Calculated properties

Zn2PI in Pna21; r²SCAN+rVV10; formation energy per atom -0.43 eV per atom